Simulation summary

r2SCAN meta-GGA predicts that β-MoMgO$_{4}$ has an elastic shear modulus of 34 GPa and a Young's modulus of elasticity of 92 GPa.

r2SCAN+rVV10 gives MgSiAsP (I2$_{1}$2$_{1}$2$_{1}$) an elastic shear modulus of 34 GPa and a Young's modulus of elasticity of 89 GPa.

r2SCAN+rVV10 predicts that antifluorite Na$_{2}$Se has an elastic shear modulus of 17 GPa and a Young's modulus of elasticity of 42 GPa.

r2SCAN+rVV10 gives Cs$_{2}$GeCl$_{6}$ (Fm$\bar{3}$m) an elastic shear modulus of 8 GPa and a Young's modulus of elasticity of 21 GPa.

r2SCAN meta-GGA predicts that Ca2MgO3 (P-3m1) has an elastic shear modulus of 83 GPa and a Young's modulus of elasticity of 205 GPa.

r2SCAN meta-GGA gives tetragonal Heusler MnRh$_{2}$Sb an elastic shear modulus of 75 GPa and a Young's modulus of elasticity of 198 GPa.

r2SCAN meta-GGA gives palmierite-type Sr$_{3}$P$_{2}$O$_{8}$ an elastic shear modulus of 49 GPa and a Young's modulus of elasticity of 127 GPa.

r2SCAN meta-GGA predicts that BeMgTe$_{2}$ (I$\bar{4}$2d) has an elastic shear modulus of 23 GPa and a Young's modulus of elasticity of 60 GPa.

r2SCAN meta-GGA predicts that IrFe$_{3}$Sc$_{2}$ (P6$_{3}$/mmc) has an elastic shear modulus of 74 GPa and a Young's modulus of elasticity of 186 GPa.

r2SCAN+rVV10 predicts that AlCa$_{3}$Na$_{3}$As$_{4}$ (P6$_{3}$mc) has an elastic shear modulus of 24 GPa and a Young's modulus of elasticity of 60 GPa.

r2SCAN meta-GGA gives Al$_{2}$SiTe (I$\bar{4}$2d) an elastic shear modulus of 33 GPa and a Young's modulus of elasticity of 83 GPa.

r2SCAN meta-GGA gives GaNi$_{2}$LaGe (P4/nmm) (spin polarization neglected) an elastic shear modulus of 34.9 GPa and a Young's modulus of elasticity of 95.1 GPa.

r2SCAN meta-GGA gives Sc2Ti2O7 (C2/m) an elastic shear modulus of 52 GPa and a Young's modulus of elasticity of 139 GPa.

r2SCAN meta-GGA predicts that ordered Mg$_{0.4}$Cd$_{0.6}$Te$_{0.2}$S$_{0.8}$ (P2$_{1}$) has an elastic shear modulus of 17 GPa and a Young's modulus of elasticity of 47 GPa.

r2SCAN meta-GGA gives Ga$_{2}$Mg$_{2}$SrN$_{4}$ (Cm) an elastic shear modulus of 74 GPa and a Young's modulus of elasticity of 187 GPa.

r2SCAN meta-GGA gives CaPd5 (P6/mmm) an elastic shear modulus of 53 GPa and a Young's modulus of elasticity of 139 GPa.

r2SCAN meta-GGA gives scheelite-type RbIO$_{4}$ an elastic shear modulus of 11 GPa and a Young's modulus of elasticity of 28 GPa.

r2SCAN+U predicts that CuCrO2 (R-3m) has an elastic shear modulus of 57 GPa and a Young's modulus of elasticity of 155 GPa.

r2SCAN meta-GGA gives Li3Ho5S8 (R-3m) an elastic shear modulus of 45.6 GPa and a Young's modulus of elasticity of 112 GPa.

r2SCAN meta-GGA predicts that Cd$_{2}$SrAs$_{2}$ (P$\bar{3}$m1) has an elastic shear modulus of 32 GPa and a Young's modulus of elasticity of 79 GPa.

r2SCAN+rVV10 predicts that Al$_{2}$CaAs$_{2}$ (R$\bar{3}$m) has an elastic shear modulus of 45 GPa and a Young's modulus of elasticity of 109 GPa.

r2SCAN+rVV10 gives CsAl$_{3}$Se$_{8}$O$_{21}$ (P$\bar{6}$2c) an elastic shear modulus of 27 GPa and a Young's modulus of elasticity of 68 GPa.

r2SCAN meta-GGA predicts that NiMn$_{2}$VAs$_{2}$ (Pmc2$_{1}$) has an elastic shear modulus of 57 GPa and a Young's modulus of elasticity of 145 GPa.

r2SCAN+U gives LiMo2O4 (Imma) an elastic shear modulus of 45 GPa and a Young's modulus of elasticity of 115 GPa.

r2SCAN+rVV10 gives Ni$_{2}$ZrSrAs$_{2}$ (P6$_{3}$/mmc) an elastic shear modulus of 53 GPa and a Young's modulus of elasticity of 138 GPa.

r2SCAN meta-GGA predicts that Al$_{2}$Sr$_{3}$P$_{4}$ (C2/c) has an elastic shear modulus of 33 GPa and a Young's modulus of elasticity of 83 GPa.

r2SCAN meta-GGA predicts that GaCu$_{2}$BSe$_{4}$ (I$\bar{4}$) has an elastic shear modulus of 40 GPa and a Young's modulus of elasticity of 104 GPa.

r2SCAN meta-GGA predicts that In$_{2}$Ag$_{2}$GeS$_{6}$ (Cc) has an elastic shear modulus of 17 GPa and a Young's modulus of elasticity of 45 GPa.

r2SCAN meta-GGA gives Mn3Co4Ga (R-3m) an elastic shear modulus of 107 GPa and a Young's modulus of elasticity of 267 GPa.

r2SCAN meta-GGA gives ZrGe3 (Cmcm) an elastic shear modulus of 73 GPa and a Young's modulus of elasticity of 179 GPa.

r2SCAN meta-GGA gives GaMn$_{2}$Ge (I4mm) an elastic shear modulus of 57 GPa and a Young's modulus of elasticity of 132 GPa.

r2SCAN+rVV10 gives Sn$_{3}$Se$_{4}$ (Pbam) an elastic shear modulus of 18 GPa and a Young's modulus of elasticity of 43 GPa.